Ti$_3$RhAl$_2$N (space group Fd$\bar{3}$m) was studied in r²SCAN, where its colour CIELAB (L*) equals 75, its colour CIELAB (a*) equals 4, its colour CIELAB (b*) equals 4 and its colour CIELAB (C*) equals 5.

Within r²SCAN, Mg$_2$Ir$_6$B (space group Fm$\bar{3}$m) (remark: metallic, and in good metals electrons carry most of the heat) is found to have a bulk over shear modulus of 2.33, a longitudinal sound speed of 4.98 km/s, a transverse sound speed of 2.60 km/s, a mean sound speed of 2.91 km/s, a Debye temperature of 360 K and a minimum lattice thermal conductivity of 0.98 W/(m K).

Within r²SCAN, Li4CeNp3S8 (space group R-3m) is found to have a distance to the next valence band of its spin of 0.00 eV and a distance to the valence top of the other spin of 0.05 eV.

Within r2SCAN+rVV10, CsMnS$_3$ (space group P$\bar{1}$) is found to have a volume of 27.1 Å³/atom.